Computed values

one S atom filling a monovacancy 4.2 Å beneath the Ru(0001) surface | rev-vdW-DF2 (remark: this method missed its lab check on pure metals) | E_f(S_Ru) referenced to H2S(g) − H2(g) and solid Ru 1.79 eV